ωB97M-V/SMD//B3LYP-D4 run on aqueous cleavage of the Si-Si bond of Si(BH3⁻)(SiH3)(OH)-SiH3 (a cluster model of silicon with boron) by OH⁻, 3 added explicit waters, c(etchant) = 1 mol/L, along the associative path (remark: this method missed its lab check; continuum solvation is poor at so high a charge) finished: Gibbs energy of the reactant complex relative to the separated reactants (25 °C) = 11.0 kJ/mol, Gibbs energy of the first transition state relative to the separated reactants (Si-O forms, 25 °C) = 73.6 kJ/mol, Gibbs energy of the first intermediate relative to the separated reactants (adduct, 25 °C) = 62.3 kJ/mol, Gibbs energy of the second intermediate relative to the separated reactants (with the bond broken and a new group on the center, 25 °C) = 10.9 kJ/mol, Gibbs energy of the third transition state relative to the separated reactants (H transfer, 25 °C) = 19.6 kJ/mol, Gibbs energy of the product complex relative to the separated reactants (25 °C) = -76.8 kJ/mol
r²SCAN+rVV10 run on bare W(110), reaction HfCp(NMe2)3 → Hf(C5H5)(NMe2)2* + NMe2* (HfCp(NMe2)3 = (cyclopentadienyl)tris(dimethylamido)hafnium) at a full inhibitor layer of ethanethiol (bound by EtSH → C2H5S* + ½ H2; 6.1 per nm²), 1.48 nm² cell (remark: not checked against measurements; from a constrained structure, not a true saddle) finished: transition-state energy (relative to the separated reactants) = 4.99 eV, activation barrier (from the adsorbed state) = 5.50 eV, shift of the transition-state energy by the inhibitor (inhibited less uninhibited surface, each at its best site) = 7.96 eV
r²SCAN+rVV10 run on clean GaAs(001) beta2(2x4), reaction As2(g) → As2* (adsorption of a growth species), 2.55 nm² slab cell (remark: not checked against measurements) finished: adsorption energy (negative if bound) = -1.45 eV
r²SCAN-D4//ωB97X-D3(BJ) run on the gas-phase dissociative ionization e⁻ + Hacnac → acnac⁺ (rearranged) + H + 2 e⁻, parent molecule: 4-methylamino-3-penten-2-one, acnac: the neutral radical of the 4-methylamino-3-penten-2-onato ligand finished: thermochemical threshold energy at 0 K = 10.06 eV
ωB97M-V//PBE0-D3(BJ) run on the gas-phase reaction V(NiPr2)4 → V(NiPr2)3 + NiPr2 (remark: not checked against measurements) finished: bond dissociation enthalpy at 298 K = 189.1 kJ/mol, Gibbs energy of reaction at 298 K and 1 bar = 115 kJ/mol, Gibbs energy of reaction at 500 K and 1 bar = 67 kJ/mol, Gibbs energy of reaction at 700 K and 1 bar = 20 kJ/mol
PBEsol run on α-cristobalite SiO2(101) with 4.9 single silanols per nm², band of the O-H stretch of hydrogen-bonded OH bonded to Si (the higher in wavenumber of 2 such; one mode per cell) at the reacting site before the step O-Hf(C5H5)(NMe2)2* → O-HfH(C5H5)(NMe2)* + MeN=CH2 (earlier: HfCp(NMe2)3 binds at O-H and loses NMe2 as HNMe2), 1.6 nm² cell finished: mean length of the stretching bonds = 1.005 Å
r²SCAN+rVV10 run on Pca2₁ HfO2 with 6.25% Si on the cation sites, biaxially strained (+1%) (111) film, single Hf30Si2O64 SQS, coherent polarization reversal by exchange of the polar and nonpolar spacer layers (remark: not checked against measurements) finished: switching barrier = 29.6 meV per formula unit, energy of the reversed state relative to the start, with the dopants left in place = 0.0 meV per formula unit, spontaneous polarization (half the charge switched along c) = 37.4 μC/cm², spontaneous polarization (normal to the film) = 21.6 μC/cm²
DLPNO-CCSD(T)/CBS//B3LYP-D4 plus ωB97M-V/SMD solvation run on water-induced Si–C bond rupture in a low-κ organosilicate modeled as a SiF3-CH3 cluster in aqueous solution, no further explicit waters, etchant at 1 mol/L, direct path with no adduct (remark: this method missed its lab check) finished: Gibbs energy of the reactant complex relative to the separated reactants (25 °C) = 13.6 kJ/mol, Gibbs energy of the transition state relative to the separated reactants (Si-O forms, Si-C breaks and H transfer, 25 °C) = 207.1 kJ/mol, Gibbs energy of the product complex relative to the separated reactants (25 °C) = -62.8 kJ/mol